First-principles data

CaIn<sub>2</sub>Te<sub>4</sub> [I4/m] was studied in HSE06, where its volume equals 37.9 Å³ per atom.
Within MACE-MPA-0 (machine-learned potential), LaAuAgGe<sub>2</sub> [I-4m2] is found to have a shear modulus (Hill average) of 33.95 GPa, a Young's modulus (Hill average) of 89.66 GPa, an elastic constant C11 of 136.3 GPa, an elastic constant C12 of 44.21 GPa, an elastic constant C13 of 66.50 GPa and an elastic constant C33 of 122.9 GPa.
Within PBEsol, AsCrF<sub>6</sub> [R-3] is found to have a shear modulus (Hill average) of 28.11 GPa, a Young's modulus (Hill average) of 59.36 GPa, an elastic constant C11 of 52.16 GPa, an elastic constant C12 of -15.37 GPa, an elastic constant C13 of 21.78 GPa and an elastic constant C33 of 76.65 GPa.
Within r2SCAN, Ti<sub>2</sub>InS [R3m] is found to have a density of states within about 0.2 eV of the Fermi level of 0.796 states/eV per atom and a mean Fermi velocity of 2.610 10⁵ m/s.
Within SevenNet-l3i5 (machine-learned potential), ordered LiMgIn<sub>0.5</sub>Ga<sub>0.5</sub>O<sub>3</sub> [C2] is found to have a volume of 9.9 Å³ per atom.
Cd<sub>2</sub>ScIn<sub>3</sub>O<sub>8</sub> [R-3m] was studied in r2SCAN, where its mean electronic relative permittivity equals 4.273, its long-wavelength refractive index (mean over directions) equals 2.067 and its birefringence (extraordinary less ordinary index) equals 0.004.
Within LDA, CaAgTeI [R-3m] is found to have a lowest optical phonon at the zone centre (negative if imaginary) of 22.90 cm⁻¹.
Within r2SCAN, Pb<sub>2</sub>ZrNbO<sub>6</sub> [R3m] is found to have a volume of 14.1 Å³ per atom.
LaNiCuGa [R3m] was studied in M11-L, where its density of states within about 0.2 eV of the Fermi level equals 0.725 states/eV per atom and its mean Fermi velocity equals 3.722 10⁵ m/s.
Within MACE-MPA-0 (machine-learned potential), Hf<sub>4</sub>SbC<sub>2</sub>As [P-6m2] is found to have a formation energy of -0.91 eV per atom.
Within r2SCAN, SrFeCoSi2 [I-4m2] is found to have a density of states within about 0.2 eV of the Fermi level of 0.572 states/eV per atom.
Ti4GaC2As [P-6m2] was studied in PET-OMAD-S (machine-learned potential) (remark: without LO-TO splitting), where its highest zone-center phonon frequency equals 629 cm⁻¹.
ordered Cd<sub>0.75</sub>Zn<sub>0.25</sub>S<sub>0.75</sub>Se<sub>0.25</sub> [Pm] was studied in HSE06, where its formation energy equals -0.81 eV per atom.
Within MS0, Nb2TiMo [Fm-3m] is found to have a density of states within about 0.2 eV of the Fermi level of 1.462 states/eV per atom and a mean Fermi velocity of 4.470 10⁵ m/s.
Within PET-OMat-S (machine-learned potential), MoRh<sub>3</sub>Al<sub>2</sub> [P4/mmm] is found to have a bulk modulus of 214 GPa.
Within BEEF-vdW, Li2MgZnSb2 [P-4m2] (remark: without LO-TO splitting) is found to have a highest zone-center phonon frequency of 282 cm⁻¹.
In<sub>5</sub>Sb<sub>3</sub>S<sub>3</sub> [Pmm2] (on the lattice of In5Sb3Se3) was studied in PET-OMat-S (machine-learned potential) (remark: without LO-TO splitting), where its highest zone-center phonon frequency equals 338 cm⁻¹.
ordered In<sub>0.25</sub>Al<sub>0.75</sub>P<sub>0.75</sub>Sb<sub>0.25</sub> [R3m] was studied in PBEsol, where its formation energy equals -0.32 eV per atom.
In<sub>4</sub>As<sub>3</sub>Bi [P-43m] was studied in GFN1-xTB (tight binding), where its volume equals 31.4 Å³ per atom.
Within PBEsol, ScAuSe<sub>2</sub> [P-3m1] is found to have a volume of 20.7 Å³ per atom.
Within PBEsol0, Ca4BiTe2Br [I4/mmm] (at 0.5 GPa) is found to have a calculated band gap of 2.27 eV.
C54-titanium disilicide (+1.6% biaxial strain in the (100) plane) was studied in LDA, where its density of states within about 0.2 eV of the Fermi level equals 0.391 states/eV per atom.
Within PBEsol, SrCu<sub>2</sub>S<sub>2</sub> [I4/mmm] is found to have an elastic constant C13 of 53.22 GPa, an elastic constant C33 of 135.9 GPa, an elastic constant C44 of 19.61 GPa, a Poisson's ratio (Hill average) of 0.330, a longitudinal speed of sound in a polycrystal of 4.753 km/s and a transverse speed of sound in a polycrystal of 2.393 km/s.
AgGa<sub>2</sub>Al<sub>5</sub> [Fmmm] was studied in PET-MAD-S 1.6 (machine-learned potential), where its volume equals 16.1 Å³ per atom.